First-principles data

a learned potential, on a structure that the potential relaxed and DFT didn't predicts that Ga2Pd6O9 (space group #8) has an equilibrium volume V0 from ML force field relaxation only (no DFT relaxation) of 11.64 Å³ per atom, a MLIP formation energy (MLIP-relaxed structure, no DFT relaxation) of -1.024 eV per atom and an energy relative to competing phases from a machine-learning potential, on a geometry optimized with the potential but not with DFT of 62 meV atom⁻¹.
r2SCAN+rVV10 predicts that Na2SnBi3 (space group Pmn21) has a mean atomic volume of 30.3 Å³ per atom.
r2SCAN gives Fe5TiO9 (space group Cc) an incompressibility of 201 GPa.
r2SCAN gives Sc2Te (space group Pnma) a shear modulus G of 42 GPa and a Young's modulus (Y) of 106 GPa.
r2SCAN predicts that Ni5Ge3 (space group #15) has an incompressibility of 178 GPa.
r2SCAN predicts that Mo5SnO8 (010) (space group #14) has a work function Φ of 5.21 eV.
Boltzmann transport with scattering in proportion to the density of states (r2SCAN's bands fitted to HSE06's, with spin-orbit coupling) gives LaCa2GeN (space group #127) (temperature: 300, bands: hse06) an undoped Seebeck coefficient at 300 K (scattering rate proportional to the DOS) of 3 μV/K.
r2SCAN+D4 predicts that ordered Hf0.5Zr0.5 (01-18) (space group #166) has a work function Φ of 3.98 eV.
HSE06 gives In2NiLi2O5 (space group #15) a calculated smallest direct gap of 3.19 eV.
r2SCAN predicts that Al4Pd2Li (space group #227) has an E_f of -0.65 eV per atom.
r2SCAN+rVV10 predicts that AcAs (space group #225) (temperature: 300) has a r2SCAN Boltzmann-transport lattice thermal conductivity κl along the best-conducting direction at 300 K of 11.44 W m⁻¹ K⁻¹, an isotropic average of the lattice thermal conductivity tensor at 300 K without isotopic disorder (phonon Boltzmann equation, r2SCAN meta-GGA) of 11.44 W m⁻¹ K⁻¹, a fractional four-phonon contribution to the inverse lifetime of heat-carrying phonons at 300 K from Boltzmann transport theory at the r2SCAN level of 12.0 %, a r2SCAN BTE mean free path Λ50 at 50% thermal conductivity accumulation at 300 K of 47.9 nm, a κph,a (300 K, r2SCAN BTE) of 11.44 W m⁻¹ K⁻¹ and a b-axis lattice thermal conductivity at 300 K from the Boltzmann transport equation with r2SCAN of 11.44 W m⁻¹ K⁻¹.
r2SCAN gives ZnLa2GeC6 (space group #187) (spin-orbit: if heavy) a phonon-limited resistivity at 300 K along the most conductive direction (r2SCAN, with any spin-orbit correction) of 18.79 micro-ohm cm, a maximum-to-minimum directional resistivity ratio from r2SCAN with any spin-orbit coupling correction of 2.64, a phonon-limited resistivity at 77 K from the Ziman formula (r2SCAN, including any spin-orbit correction) of 4.38 micro-ohm cm, a (1/ρ)(dρ/dT) of the phonon-limited resistivity at 300 K in r2SCAN with any SOC correction of 0.379 % per K, a τ_Drude (300 K, r2SCAN, SOC-corrected where applicable) of 17.1 fs and a ħω_p (r2SCAN, incl. any SOC correction) of 3.48 eV.
r2SCAN+U gives monoclinic tungstic oxide (space group #14) (temperature: 300) a κL along c at 300 K (r2SCAN+U, phonon BTE) of 5.43 W m⁻¹ K⁻¹.
r2SCAN+rVV10 predicts that PbSb2Te4 (space group R-3m) has a magnetic moment of 0.00 μB/atom.
r2SCAN+rVV10 gives wurtzite beryllium selenide (11-20) (space group #186) an ionization energy of 6.25 eV.
Measurements on ZnSnAs2 (I-42d) find a formation enthalpy of -58.6 kJ/mol, or -0.152 eV/atom. HSE06+D3 gives chalcopyrite zinc tin diarsenide (space group #122) an E_f of -0.22 eV per atom.
r2SCANh gives Ca6GeO8 (space group #225) a calculated smallest direct gap of 4.15 eV, a calculated fundamental gap including spin–orbit effects of 4.09 eV, a density ρ of 3.55 g/cc and a formation energy with respect to competing phases of 72 meV atom⁻¹.
r2SCAN's bands fitted to HSE06's (with spin-orbit coupling) gives MgSb2 (space group #98) (temperature: 600, bands: hse06, carriers: holes, doping: 19) a SOC-included HSE06 gap of the input bands of 1.27 eV.
r2SCAN predicts that Re2IrB6 (space group Pmmn) has an E_f of -0.31 eV per atom.
r2SCAN gives Cr2WNd3B12 (111) (space group #65) a surface energy of 2.58 J m⁻².
r2SCAN predicts that Al2BeGeN4 (space group #121) has a density ρ of 4.04 g/cc, a formation energy with respect to competing phases of 38 meV atom⁻¹ and a crystal binding energy relative to isolated atoms of 5.41 eV per atom.
r2SCAN predicts that TcIrMg2O6 (space group #7) has a formation energy with respect to competing phases of 72 meV atom⁻¹ and a DOS at EF of 0.26 per eV per atom.
r2SCAN predicts that Sn3Li8Na4Sb (space group #139) has a density ρ of 3.20 g/cc, a formation energy with respect to competing phases of 31 meV atom⁻¹, a crystal binding energy relative to isolated atoms of 2.25 eV per atom and a DOS at EF of 0.32 per eV per atom.
r2SCAN+U predicts that Rh2CuAgO4 (space group #166) has a magnetic moment of 0.00 μB/atom.